Calculations on CuMnZr₄ (#123) with r2SCAN yield a net magnetic moment of 0.58 μB/atom. Calculations on matlockite-type NdOCl (001) on top of cubic Si (100), lattice match 4 with r²SCAN+rVV10 yield a shortest distance across of 2.50 Å and an interface dipole of -0.301 eV. Calculations on cubic FeCo (110) on top of rhombohedral SrCN₂ (011̄2) with r²SCAN+rVV10 (remark: this method failed a lab check: work of separation) yield a work of separation of 0.676 J/m². Calculations on the 1L-SnS/Cu (100) interface with r²SCAN+rVV10 with HSE06 band edges (remark: this method failed a lab check: a barrier's change between two contacts, against spectra) yield an electron barrier of 0.760 eV and a hole barrier of 1.38 eV.